Mo$_{3}$TaTi$_{2}$(110) (P4mm), 4.4 Å thin film
functional: HSE06 hybrid DFT
work function: 4.56 eV

Cu$_{4}$RuY$_{5}$(110) (P4/mmm), 7.2 Å thin film
functional: HSE06 hybrid DFT
work function: 3.31 eV

Pt$_{7}$ZrGe$_{2}$(100) (I4/mmm), 8.0 Å thin film
functional: r2SCAN meta-GGA
work function: 4.93 eV

InSn5 (Cmmm), (010) surface, 14.4 Å film
functional: BEEF-vdW
remark: doubtful
work function: 4.26 eV

GaZnTiZr(100) (I$\bar{4}$m2), 8.3 Å thin film
functional: HSE06 hybrid DFT
work function: 3.97 eV

ZnAuNi$_{2}$(100) (Pmmn), 8.5 Å thin film
functional: HSE06 hybrid DFT
remark: doubtful: the cells may differ in a second way, such as a distortion that only some of them made, so their differences needn't come from the stated change
work function: 4.89 eV

W$_{4}$Nb$_{3}$(0001) (R$\bar{3}$m), 12.9 Å thin film
functional: GGA-PBEsol
work function: 3.61 eV

GaNiZr$_{4}$(100) (I422), 6.7 Å thin film
functional: OFR2
work function: 3.17 eV

TiWO$_{4}$, (110) slab, t$_{film}$ ≈ 7 Å, surface ∥ parent {100}_tet
functional: WC
remark: doubtful
work function: 4.63 eV

Sr4ZnIn, (110) film, about 8 Å thick, with Cd for the outermost In
functional: HSE06 hybrid DFT
work function: 2.72 eV

NbGe(001) (P2$_{1}$3), 7.6 Å thin film
functional: r2SCAN meta-GGA
work function: 4.07 eV

SnIn(110) (I4$_{1}$/amd), 6.9 Å thin film
functional: HSE06 hybrid DFT
work function: 4.07 eV

SnCuSb$_{2}$(110) (I$\bar{4}$2d), 6.5 Å thin film
functional: r²SCAN+SOC
work function: 4.89 eV

Ca2GeRhSn (C2/m), (010) surface, 6.6-Å-thick slab
functional: HSEsol
work function: 3.64 eV

Ni$_{4}$Co(100) (C2/m), 7.1 Å thin film
functional: GGA-PBEsol
work function: 4.87 eV

Ti$_{4}$MgO$_{8}$(001) (F$\bar{4}$3m), 8.4 Å thin film
functional: BEEF-vdW
work function: 3.62 eV

Bi$_{2}$Ir(001) (C2/m), 11.4 Å thin film
functional: HSE06 hybrid DFT
work function: 3.95 eV

RhTi$_{2}$(110) (I4/mmm), 6.4 Å thin film
functional: HSE06 hybrid DFT
work function: 4.22 eV

BiRuO$_{4}$(001) (P2$_{1}$/c), 11.0 Å thin film
functional: BEEF-vdW
work function: 5.24 eV

Al$_{2}$Ni(100) (Immm), 4.7 Å thin film
functional: GGA-PBEsol
work function: 4.52 eV

TiPtSi2 (Pmn21), (100) surface, 8.0 Å film
functional: HSE06 hybrid DFT
work function: 4.40 eV

Ta$_{2}$NiSe$_{6}$, P$_\text{Se}$ (site 2 of 3) in a sheet, 1 of 18 replaced
functional: HSE06 hybrid DFT
remark: doubtful
work function: 5.66 eV

Al$_{2}$BaSi$_{2}$(101) (I4/mmm), 16.0 Å thin film
functional: r2SCAN meta-GGA
work function: 4.18 eV

Nb3Ge2 (P4/mbm), (100) surface, 3.4 Å film
functional: HSE06 hybrid DFT
work function: 4.28 eV

MgYAu2Zn2 (P-3m1), (11-20) surface, 4.4 Å film
functional: GGA-PBEsol
work function: 4.18 eV

MgAgF4 (P21/c), (001) surface, 8.1 Å film
functional: r2SCAN meta-GGA
work function: 7.09 eV

RhIrGe$_{4}$(110) (I4$_{1}$/amd), 4.2 Å thin film
functional: HSE12+SOC
work function: 4.83 eV

La6ZnIn (I4/mmm), (100) surface, 13.2 Å film
functional: DFT-LDA
work function: 3.22 eV

Pd$_{2}$Ca$_{4}$N(100) (I4/mmm), 9.3 Å thin film
functional: GGA-PBEsol
work function: 2.81 eV

RhPtNi2 (I-4m2), (100) surface, 5.5 Å film
functional: GGA-PBEsol
work function: 5.20 eV

CaPtAl, (100) film, about 7 Å thick
functional: SOGGA
work function: 4.18 eV

Sc2Te (C2/m), (100) surface, 15.0 Å film
functional: r2SCAN meta-GGA
work function: 3.65 eV